Simulation summary

Formula & Symmetry & Method & Result \\
\hline
Ga$_9$Ru$_5$Sm$_2$ & No. 139 & DFT (r2SCAN) & avg. Bader vol. (Sm) 17.3 Å³; avg. Bader vol. (Ru) 18.5 Å³; avg. Bader vol. (Ga) 14.3 Å³ \\
Cs$_2$CrUO$_{12}$I$_2$ & No. 14 & DFT (r2SCAN) & avg. Bader vol. (Cs) 37.8 Å³; avg. Bader vol. (Cr) 7.2 Å³; avg. Bader vol. (U) 14.4 Å³; avg. Bader vol. (I) 16.6 Å³; avg. Bader vol. (O) 17.2 Å³ \\
SnKSbTe$_3$ & No. 11 & r2SCAN+rVV10 & avg. Bader vol. (K) 23.2 Å³; avg. Bader vol. (Sn) 27.3 Å³; avg. Bader vol. (Sb) 24.6 Å³; avg. Bader vol. (Te) 45.9 Å³ \\
C$_{30}$H$_{24}$Cl$_2$CuN$_4$O$_2$ & No. 2 & r2SCAN+rVV10 & avg. Bader vol. (N) 11.3 Å³; avg. Bader vol. (H) 6.5 Å³; avg. Bader vol. (Cu) 10.9 Å³; avg. Bader vol. (C) 10.3 Å³; avg. Bader vol. (O) 16.4 Å³; avg. Bader vol. (Cl) 32.6 Å³ \\
NbNaCsF$_6$ & No. 163 & DFT (r2SCAN) & avg. Bader vol. (Cs) 37.9 Å³; avg. Bader vol. (Na) 8.3 Å³; avg. Bader vol. (Nb) 10.7 Å³; avg. Bader vol. (F) 17.8 Å³ \\
PdTeI & P42/mmc & r2SCAN+rVV10 & avg. Bader vol. (Pd) 17.9 Å³; avg. Bader vol. (Te) 29.7 Å³; avg. Bader vol. (I) 40.3 Å³ \\
PtZr$_5$ & No. 65 & DFT (r2SCAN) & avg. Bader vol. (Zr) 19.8 Å³; avg. Bader vol. (Pt) 28.8 Å³ \\
BaAs$_2$Te$_2$Se$_6$ & No. 2 & r2SCAN+rVV10 & avg. Bader vol. (Ba) 28.4 Å³; avg. Bader vol. (As) 22.5 Å³; avg. Bader vol. (Te) 28.7 Å³; avg. Bader vol. (Se) 33.4 Å³ \\
Cd$_4$CsAs$_3$ & No. 123 & r2SCAN+rVV10 & avg. Bader vol. (Cs) 38.1 Å³; avg. Bader vol. (Cd) 21.5 Å³; avg. Bader vol. (As) 31.4 Å³ \\
Mg2RhSn2 & C2/m & DFT (r2SCAN) & avg. Bader vol. (Mg) 7.2 Å³; avg. Bader vol. (Rh) 29.2 Å³; avg. Bader vol. (Sn) 31.8 Å³ \\
ordered Sr$_3$BiSb$_{0.5}$P$_{0.5}$ & No. 14 & r2SCAN+rVV10 & avg. Bader vol. (Sr) 23.9 Å³; avg. Bader vol. (Bi) 71.4 Å³; avg. Bader vol. (Sb) 60.7 Å³; avg. Bader vol. (P) 46.9 Å³ \\
InMoSc$_2$C & No. 123 & DFT (r2SCAN) & avg. Bader vol. (Sc) 11.0 Å³; avg. Bader vol. (Mo) 20.5 Å³; avg. Bader vol. (In) 29.5 Å³; avg. Bader vol. (C) 13.9 Å³ \\
Hg$_3$GeS$_2$F$_6$ & No. 164 & r2SCAN+rVV10 & avg. Bader vol. (Hg) 25.7 Å³; avg. Bader vol. (Ge) 5.4 Å³; avg. Bader vol. (S) 23.7 Å³; avg. Bader vol. (F) 14.0 Å³ \\
Y$_3$PS$_6$ & No. 36 & DFT (r2SCAN) & avg. Bader vol. (Y) 14.9 Å³; avg. Bader vol. (P) 18.6 Å³; avg. Bader vol. (S) 29.1 Å³ \\
Sc$_2$Ag$_2$CeS$_6$ & No. 12 & DFT (r2SCAN) & avg. Bader vol. (Ag) 19.4 Å³; avg. Bader vol. (Ce) 17.8 Å³; avg. Bader vol. (Sc) 10.2 Å³; avg. Bader vol. (S) 27.8 Å³ \\
Fe$_2$SrBa$_3$O$_9$ & No. 164 & r2SCAN+U & avg. Bader vol. (Ba) 22.1 Å³; avg. Bader vol. (Sr) 14.7 Å³; avg. Bader vol. (Fe) 6.6 Å³; avg. Bader vol. (O) 12.8 Å³ \\
Y$_5$Ge$_3$ & No. 140 & DFT (r2SCAN) & avg. Bader vol. (Y) 18.9 Å³; avg. Bader vol. (Ge) 34.6 Å³ \\
Ga$_4$Au$_2$Sc$_3$ & No. 12 & DFT (r2SCAN) & avg. Bader vol. (Sc) 11.6 Å³; avg. Bader vol. (Au) 26.9 Å³; avg. Bader vol. (Ga) 18.8 Å³ \\
Ac3ONSe2 & C2/m & r2SCAN+rVV10 & avg. Bader vol. (Ac) 25.0 Å³; avg. Bader vol. (O) 16.3 Å³; avg. Bader vol. (N) 18.3 Å³; avg. Bader vol. (Se) 36.9 Å³ \\
InTi$_3$O & No. 74 & DFT (r2SCAN) & avg. Bader vol. (Ti) 12.8 Å³; avg. Bader vol. (In) 26.8 Å³; avg. Bader vol. (O) 9.8 Å³ \\
ZnZr$_2$P & No. 38 & DFT (r2SCAN) & avg. Bader vol. (Zr) 15.7 Å³; avg. Bader vol. (Zn) 17.5 Å³; avg. Bader vol. (P) 21.5 Å³ \\
Zr6MnRu5 & Immm & DFT (r2SCAN) & avg. Bader vol. (Zr) 13.2 Å³; avg. Bader vol. (Mn) 17.0 Å³; avg. Bader vol. (Ru) 21.8 Å³ \\
CrScO$_2$Br$_2$ & No. 25 & r2SCAN+U+rVV10 & avg. Bader vol. (Sc) 8.9 Å³; avg. Bader vol. (Cr) 8.9 Å³; avg. Bader vol. (O) 13.1 Å³; avg. Bader vol. (Br) 34.2 Å³ \\
IrRhZr$_2$Ge$_2$ & No. 26 & DFT (r2SCAN) & avg. Bader vol. (Zr) 13.8 Å³; avg. Bader vol. (Rh) 18.7 Å³; avg. Bader vol. (Ir) 21.4 Å³; avg. Bader vol. (Ge) 16.3 Å³ \\